ordered Sr0.5Ca0.5TiO3 (#121); DFT (r2SCAN) (remark: doubtful: the cell and its end members may not have kept one structure); enthalpy of mixing ΔH_mix from the I4/mcm end members CaTiO3 and SrTiO3: 7.884 meV atom⁻¹